amorphous In-Ga-Zn-O (In:Ga:Zn = 3:1:2), In atom (bonded to 6 O at 2.14 to 2.29 Å), defect-free quenched configuration #6; r2SCAN with semicore states (remark: such values missed their lab check, which had only other elements; a learned potential made the glass); indium-115 quadrupolar coupling C_Q 209 MHz
O2(ads) on Si-terminated t-MoSi2(112) (O precoverage = 12.1 nm⁻²), surface cell area 1.24 nm²; RPBE//rev-vdW-DF2 (remark: the same calculation in rev-vdW-DF2 missed its lab check on clean surfaces; the surface itself rearranges; it may split as it lands; the layer has a lower arrangement that the search missed; may include a further rebuilding of the surface); E_ads (negative if bound) -2.12 eV
pseudomorphic Cu overlayer on Al(110); rev-vdW-DF2 (remark: the same calculation in r2SCAN+rVV10 missed its lab check on wetting; two layers have merged into one denser, buckled layer; includes a change of the substrate itself); energy per atom to add ML 2, referenced to strain-free bulk metal 0.38 eV
theta-Al2O3 (C2/m); DFT (r2SCAN); highest bulk phonon frequency in the 190-atom supercell without LO–TO splitting 955 cm⁻¹
6-atom Mn cluster on the bare GaN(10-10) surface, lowest-energy structure found, unreacted with the surface; rev-vdW-DF2 (remark: the same calculation in r2SCAN+rVV10 missed its lab check; a larger cell may hold a lower, longer shape; the flat form isn't level); binding energy per atom relative to isolated adatoms (positive = bound) 0.46 eV; dissociation energy for loss of one atom as an isolated adatom 0.30 eV; E_b = (E_slab + n E_atom − E_cluster/slab)/n 2.79 eV; energy cost of dividing into two surface-bound clusters with 4 and 2 atoms 0.86 eV; energy cost of dividing into two surface-bound clusters with 3 and 3 atoms 1.69 eV
ClF3 over Mo(110) half covered by a (2×1) O adlayer in threefold hollows, coverage 0.89 per nm², reacted: split into Cl (on Mo) and 3 × F (on Mo), 3 Cl-F bonds opened; r2SCAN+rVV10 (remark: not checked against measurements); adsorption energy of the reacted state relative to the gas-phase molecule (negative if exothermic) -12.30 eV
amorphous In-Ga-Zn-O (In:Ga:Zn = 10:1:1), O atom (bonded to 3 In; 2.98 Å from the defect) at an O vacancy (charge +2; the missing O was bonded to 4 In; nearest metals In at 2.2 Å, In at 2.5 Å, In at 2.6 Å, In at 2.6 Å and In at 3.7 Å); DFT (r2SCAN) (remark: not checked against measurements; a learned potential made the glass; without the cell's charged background, about 0.2 eV higher per unit of positive charge; with the core hole its sign may differ); ΔE_B(O 1s, initial state) with respect to the pristine-film O average 0.06 eV; initial-state ΔBE(O 1s) vs. the same atom without the defect 0.44 eV
alpha-quartz SiO2 (P3221), C on Si's site next to Mg on Si's site, charge -1, spin 1/2, about C1 symmetry, nucleus: Mg with 4 O at 1.87 to 2.00 Å, part of the defect, 3.67 Å from the atom with the most spin; hybrid DFT (HSE06) (remark: the isotropic part lacks core polarization); A_iso(²⁵Mg) 0.07 MHz; anisotropic ²⁵Mg hyperfine coupling constant b (A∥ = a + 2b) -0.10 MHz